DFT results

[HSE06 hybrid DFT] Sc4AlInSi4 (P4/m) (remark: doubtful: it includes the strain energy of another functional's geometry): mixing enthalpy with respect to P4/mbm Sc2AlSi2 and P4/mbm Sc2InSi2 = -2.687 meV per atom